Within r2SCAN with spin–orbit coupling, CrNi9In2 in P4/mmm is found to have a Cr orbital magnetic moment (spin quantization axis along c) of 0.009 Bohr magnetons and a Cr orbital moment for magnetization along [110] of 0.001 Bohr magnetons.
hexagonal Mn5Ge3B in No. 193 was studied in r2SCAN with spin–orbit coupling, where its Ge orbital magnetic moment (spin quantization axis along c) equals -0.002 Bohr magnetons and its local orbital moment on Ge for spin quantisation along the a axis equals -0.001 Bohr magnetons.
Ti5FeNi4 in P4/mmm was studied in r2SCAN with spin–orbit coupling, where its Fe orbital magnetic moment (spin quantization axis along c) equals 0.017 Bohr magnetons and its local orbital moment on Fe for spin quantisation along the a axis equals 0.018 Bohr magnetons.
Within r2SCAN with spin–orbit coupling, hexagonal MnZn3 in No. 194 is found to have a Mn orbital magnetic moment (spin quantization axis along c) of 0.011 Bohr magnetons and a Mn orbital moment for magnetization along [120] of 0.009 Bohr magnetons.
tetragonal gadolinium orthoniobate was studied in r2SCAN with spin–orbit coupling, where its Gd orbital magnetic moment (spin quantization axis along c) equals 0.015 Bohr magnetons and its local orbital moment on Gd for spin quantisation along the a axis equals 0.014 Bohr magnetons.
Within r2SCAN with spin–orbit coupling, MoFeNiRh in I-4m2 is found to have a local orbital moment on Rh for spin quantisation along the a axis of 0.006 Bohr magnetons.
tetragonal Ti2Co3 in No. 139 was studied in r2SCAN with spin–orbit coupling, where its Ti orbital magnetic moment (spin quantization axis along c) equals -0.013 Bohr magnetons and its Ti orbital moment for magnetization along [110] equals -0.017 Bohr magnetons.
SrFeSn3 in I4mm was studied in r2SCAN with spin–orbit coupling, where its Fe orbital magnetic moment (spin quantization axis along c) equals 0.093 Bohr magnetons and its local orbital moment on Fe for spin quantisation along the a axis equals 0.095 Bohr magnetons.
SrMnNiP2 in I-4m2 was studied in r2SCAN with spin–orbit coupling, where its local orbital moment on Ni for spin quantisation along the a axis equals 0.027 Bohr magnetons.
trigonal KIrAsO6 in No. 149 was studied in r2SCAN with spin–orbit coupling, where its orbital magnetic moment of iridium with spins along [0.11 0 1] equals -0.048 Bohr magnetons, its orbital magnetic moment of oxygen with spins along [0.11 0 1] equals 0.016 Bohr magnetons, its orbital magnetic moment of iridium with spins along [1 0 −0.07] equals 0.010 Bohr magnetons and its orbital magnetic moment of oxygen with spins along [1 0 −0.07] equals 0.009 Bohr magnetons.
Within r2SCAN with spin–orbit coupling, AgFeV2O7 in P-1 is found to have an orbital magnetic moment of iron with spins along [1 −0.39 0.94] of 0.015 Bohr magnetons and an orbital magnetic moment of iron with spins along [1 0.59 −0.74] of 0.014 Bohr magnetons.
Within r2SCAN with spin–orbit coupling, FeIr2Cu in C2/m is found to have a m_orb(Ir) for M ∥ b of 0.015 Bohr magnetons and an orbital magnetic moment of iridium with spins along [1 0 0.69] of 0.008 Bohr magnetons.
Within r2SCAN with spin–orbit coupling, tetragonal VCrGa in No. 107 is found to have a Cr orbital magnetic moment (spin quantization axis along c) of -0.011 Bohr magnetons and a local orbital moment on Cr for spin quantisation along the a axis of -0.007 Bohr magnetons.
Within r2SCAN with spin–orbit coupling, tetragonal ScFe2Ge2 in No. 139 is found to have a Fe orbital magnetic moment (spin quantization axis along c) of 0.062 Bohr magnetons, a local orbital moment on Sc for spin quantisation along the a axis of 0.016 Bohr magnetons and a local orbital moment on Fe for spin quantisation along the a axis of 0.062 Bohr magnetons.
Within r2SCAN with spin–orbit coupling, Na2CuMnO4 in P2/m is found to have an orbital magnetic moment of manganese with spins along [−0.59 0 1] of -0.017 Bohr magnetons and an orbital magnetic moment of manganese with spins along [1 0 0.81] of -0.003 Bohr magnetons.
Within r2SCAN with spin–orbit coupling, monoclinic NbVO4 in No. 14 is found to have an orbital magnetic moment of vanadium with spins along [0.49 0 1] of -0.032 Bohr magnetons.
monoclinic NiIr in No. 12 was studied in r2SCAN with spin–orbit coupling, where its orbital magnetic moment of nickel with spins along [−0.38 0 1] equals 0.028 Bohr magnetons, its orbital magnetic moment of iridium with spins along [−0.38 0 1] equals 0.021 Bohr magnetons, its m_orb(Ni) for M ∥ b equals 0.002 Bohr magnetons and its m_orb(Ir) for M ∥ b equals 0.025 Bohr magnetons.
Within r2SCAN with spin–orbit coupling, orthorhombic Ba4Fe2PtO10 in No. 64 is found to have a local orbital moment on Fe for spin quantisation along the a axis of 0.003 Bohr magnetons and a Fe orbital magnetic moment (spin quantization axis along c) of 0.007 Bohr magnetons.
Fe2Pd4Au3 in C2/m was studied in r2SCAN with spin–orbit coupling, where its Fe orbital moment for magnetization along [1 0 −2] equals 0.068 Bohr magnetons and its m_orb(Fe) for M ∥ b equals 0.027 Bohr magnetons.
monoclinic Mn2RhS6 in No. 12 was studied in r2SCAN with spin–orbit coupling, where its orbital magnetic moment of manganese with spins along [0.56 0 1] equals 0.004 Bohr magnetons, its orbital magnetic moment of rhodium with spins along [0.56 0 1] equals 0.010 Bohr magnetons, its orbital magnetic moment of manganese with spins along [−0.31 0 1] equals 0.001 Bohr magnetons and its orbital magnetic moment of rhodium with spins along [−0.31 0 1] equals 0.009 Bohr magnetons.
tetragonal V4CrCo in No. 123 was studied in r2SCAN with spin–orbit coupling, where its Cr orbital magnetic moment (spin quantization axis along c) equals -0.003 Bohr magnetons.
tetragonal Zr2FeRh in No. 123 was studied in r2SCAN with spin–orbit coupling, where its Fe orbital magnetic moment (spin quantization axis along c) equals 0.027 Bohr magnetons and its local orbital moment on Fe for spin quantisation along the a axis equals 0.029 Bohr magnetons.
Within r2SCAN with spin–orbit coupling, monoclinic Sc2MnSn2 in No. 12 is found to have a Mn orbital moment for magnetization along [1 0 −1] of 0.019 Bohr magnetons and a m_orb(Mn) for M ∥ b of 0.012 Bohr magnetons.
orthorhombic CrCo2Ni6 in No. 69 was studied in r2SCAN with spin–orbit coupling, where its m_orb(Cr) for M ∥ b equals 0.005 Bohr magnetons.